Simulation summary

Mg2AgAlS4 (I-42m) by PET-OMAD-S+D3(BJ) (machine-learned potential) → G_VRH 18.98 GPa, Young's modulus (Voigt–Reuss–Hill average) 52.05 GPa, C11 84.60 GPa, C12 61.13 GPa, C13 59.15 GPa, C33 79.08 GPa
SrCaPb2O6 (Pmc21) by DFT-r2SCAN → electron effective mass 0.51 m0
SbSO (I4/mmm, #139) by PET-MAD-S 1.6 (machine-learned potential) → softest optical mode frequency at q = 0 (negative if unstable) -64.24 1/cm
Cs2AlVTe4 (C2, #5) by DFT-r2SCAN → mass density 4.202 g/cm^3, ⟨dNN⟩ 2.977 Å, unit cell dimension a 8.303 Å, b-axis lattice constant 13.54 Å, length of lattice vector c 6.540 Å, β angle of the conventional unit cell 113.4 degrees
CsRbK2ZnSb2 (R3m) by PET-OMat-S (machine-learned potential) → heat of formation -0.43 eV atom⁻¹
chalcopyrite zinc tin arsenide, -2.4% axial strain in the [001] direction by vdW-DF2 (remark: doubtful: differences from other cells or methods may come from unequal k-meshes, smearings or other settings; without LO-TO splitting) → highest-frequency Γ mode without LO–TO splitting 200 1/cm
Ga3AsBi2 (Cmc21), on the lattice of Ga3AsSb2 by DFT-r2SCAN → density of states N(E) averaged over approximately EF ± 0.4 eV 0.052 states/eV per atom
TiHfWC3 (Imm2) by AM05 → density of states N(E) averaged over approximately EF ± 0.2 eV 0.297 states/eV per atom
Be3ZnSe4 (P-43m, #215), at 8 gigapascals by DFT-r2SCAN → κl,avg (300 K) 37.01 W/m·K, average lattice thermal conductivity of the isotopically pure crystal at room temperature 43.08 W/m·K
Al5Si (Cmmm, #65) by DFT-PBEsol → λ 0.662, average distance an electron travels between collisions at room temperature 11.87 nm
ordered WRu3Al0.5Ga1.5 (I4mm, #107) by DFT-PBEsol → mass density 12.18 g/cm^3, ⟨dNN⟩ 2.600 Å, unit cell dimension a 4.248 Å, length of lattice vector c 18.28 Å, mean interatomic distance between aluminum and its 14 nearest neighbouring atoms 2.773 Å, mean interatomic distance between gallium and its 14 nearest neighbouring atoms 2.773 Å
Mg3PtPd2 (P4/mmm) by r2SCAN+rVV10 → mean atomic volume 15.4 Å^3/atom